{"compound": "orthorhombic AuIn3PAs3", "space_group": "Amm2", "method": "PBE", "density of states within about 0.2 eV of the Fermi level [states/eV per atom]": 0.358}